At the transition-state theory on PBEsol with r2SCAN+rVV10's prefactor level, an isolated Cu adatom on a pseudomorphic Nb monolayer on Ta(110) (remark: not checked against measurements; the added element's arrangement is assumed) shows a site-to-site jump frequency per path along the easiest direction at 25 °C of 1.5e+07 s⁻¹, a site-to-site jump frequency per path along the easiest direction at 100 °C of 1.4e+08 s⁻¹, a site-to-site jump frequency per path along the easiest direction at 250 °C of 1.9e+09 s⁻¹ and a site-to-site jump frequency per path along the easiest direction at 400 °C of 7.8e+09 s⁻¹.

According to rev-vdW-DF2 with HSE06 band edges, the Hf_Li defect in ferroelectric lithium metaniobate (with the pure elements as reservoirs) (remark: not checked against measurements) has an E_form (EF at midgap) of -5.07 eV and a favoured charge state with the Fermi energy at the middle of the band gap of 3 e.